Computed values

Within a mean-field microkinetic model on RPBE//rev-vdW-DF2 (worse than guessing on published processes), thermal atomic layer deposition of Ru on Ru(10-11) from RuO<sub>4</sub> and HCOOH, with RuO<sub>4</sub> dosed first (doses: 10 Pa for 2 s then 100 Pa for 10 s, with 5 s purges) (remark: this model missed its lab check; no growth of Ru; that may be false, as this functional puts deposition too far uphill) is found to have a net Ru growth per cycle at 100 °C of 0.00 atoms/nm² and a net Ru growth per cycle at 200 °C of 0.00 atoms/nm².